DFT results

Pd2PtCd (P4/mmm) was studied in r2SCAN, from the Fermi surface, where its average unscreened plasma frequency equals 6.15 eV.